When B4 Nb3 Ta1 (Pm-3m) (+0.8% uniaxial strain parallel to [110]) is calculated with DFT (LDA), the density of states N(E) averaged over approximately E_F ± 0.2 eV is 0.219 states/eV per atom. When Ag1 Gd2 Zn1 (P4/mmm) ((001) biaxial strain, ε = -1%) is calculated with DFT (r2SCAN), the density of states N(E) averaged over approximately E_F ± 0.2 eV is 0.735 states/eV per atom, the average Fermi velocity is 3.417 10⁵ m/s, the spin polarization near the Fermi level is 17.71 %, the largest single-site spin moment (m_max) is 6.956 μB, the strain energy E_s is 1.495 meV per atom and the average of the two in-plane principal stresses (tension taken as positive) is -0.799 GPa. We ran DFT (PBEsol) on As1 B1 In1 P1 (R3m) (lattice parameters set to GaBPAs values) and found that its density of states N(E) averaged over approximately E_F ± 0.2 eV is 0.266 states/eV per atom and its average Fermi velocity is 4.414 10⁵ m/s. When As1 Hg1 P1 (C2) (-3.6% uniaxial strain parallel to [010]) is calculated with hybrid DFT (HSE06), the density of states N(E) averaged over approximately E_F ± 0.2 eV is 0.161 states/eV per atom. We ran DFT (r2SCAN) on Mo1 Pt4 (I4/m) ((001) biaxial strain, ε = -1.2%) and found that its density of states N(E) averaged over approximately E_F ± 0.2 eV is 0.879 states/eV per atom, its strain energy E_s is 5.440 meV per atom and its average of the two in-plane principal stresses (tension taken as positive) is -4.816 GPa. When Au2 Ta1 (Immm) is calculated with BLYP, the density of states N(E) averaged over approximately E_F ± 0.2 eV is 0.431 states/eV per atom and the average Fermi velocity is 4.688 10⁵ m/s. When C2 Se1 Sn1 Zr4 (P-6m2) ((0001) biaxial strain, ε = -2.25%) is calculated with DFT (PBEsol), the density of states N(E) averaged over approximately E_F ± 0.2 eV is 0.296 states/eV per atom, the strain energy E_s is 14.72 meV per atom and the average of the two in-plane principal stresses (tension taken as positive) is -6.630 GPa. When Cu1 Sb4 Sn5 (I4/mmm) is calculated with DFT (r2SCAN), the density of states N(E) averaged over approximately E_F ± 0.2 eV is 0.504 states/eV per atom.